Computed values

Ga atom at the Mo/Ta coincidence interface with Mo(110) ∥ bcc Ta(110), substitutional solute, most open Mo site, 0.63 nm² of interface per solute atom, 9:8 commensurate surface cells, in-plane rotation 19.5°, tantalum strained 1.1% and 1.1% by r2SCAN meta-GGA (remark: not checked against measurements; an idealized interface, with no sites tried inside the Ta; an atom of the conductor has entered the other material) => energy change on moving the solute from a substitutional site in bulk Mo to the segregation site -0.46 eV
Mo Σ7 (321)[-111] symmetric tilt GB (bcc) containing La, solute swapped for a Mo atom 0.8 Å from the plane of the boundary, one per 0.93 nm² of boundary area by r2SCAN meta-GGA (remark: this method missed its lab check) => energy change on moving the solute from a substitutional site in bulk Mo to the segregation site -1.34 eV
Zn at the Mo/TiN coincidence phase boundary, (110) plane of Mo against the Ti-terminated (111) plane of TiN, Γ = 1/0.98 atoms/nm², 14:13 interface supercell, twisted by 0.8°, TiN lattice strained 0.2% and -2.7% by DFT (PBEsol) (remark: not checked against measurements; an idealized interface, with no sites tried inside the TiN) => min E$_{seg}$ vs. substitutional solute in bulk Mo (E$_{seg}$ < 0: segregation favored) -0.30 eV
S at the Mo/TaN coincidence phase boundary, (110) plane of Mo against the Ta-terminated (0001) plane of WC-type TaN, most open Mo site, solute density 1/1.05 nm⁻², coincidence cell 15:14, twist 0.4°, ε(TaN) = 1.4%, -0.7% by r2SCAN meta-GGA (remark: not checked against measurements; an idealized interface, with no sites tried inside the TaN) => energy change on moving the solute from a substitutional site in bulk Mo to the segregation site -0.71 eV
indium at the coincidence-lattice interface of molybdenum (110) with the (0001) face of β-phase Si$_3$N$_4$, Γ = 1/1.05 atoms/nm², 15:2 interface supercell, twisted by 19.5°, Si$_3$N$_4$ lattice strained 3.6% and 1.5% by RPBE (remark: not checked against measurements; an idealized interface, with no sites tried inside the Si3N4) => min E$_{seg}$ vs. substitutional solute in bulk Mo (E$_{seg}$ < 0: segregation favored) -1.12 eV
Ag at the coincidence interface between Mo(110) and bilayer graphene, most open Mo site, substitutional, solute density 1 per 1.12 nm², matching ratio 16:22 surface cells, θ = 6.2°, graphene strain of -0.1% and -2.6% by r2SCAN+rVV10 (remark: not checked against measurements; an idealized interface, with no sites tried inside the graphene) => energy change on moving the solute from a substitutional site in bulk Mo to the segregation site -1.38 eV